First-principles data

PBE gives a (010) film of CdHgZnTe3 (about 9 Å thick ({100} on the underlying tetragonal axes), with Se for the outermost Te) an E_vac − E_VBM of 5.4 eV.

r2SCAN predicts that the (11-20) surface of ScGaN2 (P3m1) (t_film = 6.7 Å) has a surface energy per unit area of 1.5 J/m².

PET-OMat-S+D3(BJ) (machine-learned potential) predicts that Hg on the Ga site (Hg(Ga)) (site 1 of 4) in InGa2AlAs4 (R3m) (on 1 of 12 sublattice sites) has an energy of substitution of 1.3 eV.

HSE06 gives In2AlP2As (I-4m2) a calculated VBM–CBM gap of 1.8 eV.

PBEsol predicts that the (1 1 0) surface of NbP (I41md) (t_film = 4.7 Å) has a mean nearest-neighbour (NN) spacing of 2.482 Å, a slab thickness between the outermost nuclei of 3.767 Å and a minimum nearest-neighbour distance of 2.451 Å.

r2SCAN predicts that the (11-20) surface of PtCuAl4 (R-3m) (t_film = 4.1 Å) has a mean nearest-neighbour (NN) spacing of 2.430 Å, a slab thickness between the outermost nuclei of 2.037 Å and a minimum nearest-neighbour distance of 2.404 Å.

SCAN gives Cd substituting for Ag (next to 9 Ag and 3 Sn) in Ag2AuSn (P3m1) (25% Cd) a density of electronic states g(E) within roughly 0.4 eV on either side of the Fermi level of 0.313 states/eV per atom.

PBEsol gives the (1 0 0) surface of In2Al3P5 (Imm2) (t_film = 6.0 Å) an E_vac − E_VBM of 5.5 eV.

r2SCAN gives Cu3Au-type PtNi3 (remark: doubtful) an average band velocity magnitude at E_F of 2.730 10⁵ m/s.

r2SCAN predicts that LaY2NbO7 (Cmcm) (remark: doubtful: it includes the strain energy of another functional's geometry) has a ΔE_f of -3.7 eV atom⁻¹.

PBE predicts that the (11-20) surface of Ga2AuBi3 (P6/mmm) (t_film = 10.9 Å) (remark: doubtful: it includes the strain energy of another functional's geometry) has a surface energy per unit area of 0.1 J/m².

PBEsol predicts that a two-dimensional structure of CdI2-type HfS2 (2-layer slab) has a CBM depth below vacuum of 5.3 eV.

HSE06 predicts that polar orthorhombic ZrO2 has a calculated VBM–CBM gap of 5.6 eV. Experiment gives ZrO2 (phase not stated) a band gap of 5.8 eV (indirect).

r2SCAN predicts that Ga3AsSbP (Cm) has a ΔE_f of -0.4 eV atom⁻¹.

PBEsol gives the (0001) surface of α-Co (P63/mmc) (t_film = 5.9 Å) a magnetic moment of 1.7 Bohr magnetons per atom.

PBEsol predicts that V13Ni3 (P4/mmm) has a density of electronic states g(E) within roughly 0.4 eV on either side of the Fermi level of 1.208 states/eV per atom.

LDA gives the (11-20) surface of Mg3P2 (P-3m1) (t_film = 12.4 Å) (remark: doubtful: it includes the strain energy of another functional's geometry) a surface energy per unit area of 1.0 J/m².

GW (G₀W₀@PBEsol) gives HfSnO4 (P-4m2) a calculated VBM–CBM gap of 3.1 eV.

r2SCAN predicts that the (1 1 0) surface of Nb4TiN5 (I4/mmm) (t_film = 4.4 Å) has a workfunction of 2.9 eV.

LDA gives the (0 0 1) surface of B20 NiSi (t_film = 8.9 Å) a workfunction of 4.9 eV. Measurements on NiSi (Pnma) find a work function of 4.84 eV (approximate value).

PBEsol gives C on the N site (C(N)) (site 2 of 3) in Ga4Al2N3P3 (Cm) (16.7% C-doped) a density of electronic states g(E) within roughly 0.4 eV on either side of the Fermi level of 0.106 states/eV per atom.

PBEsol gives corundum-type In2O3 a ΔE_f of -1.6 eV atom⁻¹. In experiments on it, the formation enthalpy is -925.92 kJ/mol (α, 298 K).

PBEsol predicts that the (0 1 0) surface of SnSi3CGe3 (Cm) (t_film = 7.7 Å) has a CBM depth below vacuum of 4.7 eV.

MS2 predicts that CsRbTeSe4 (Cm) (remark: doubtful: it includes the strain energy of another functional's geometry) has a ΔE_f of -0.7 eV atom⁻¹.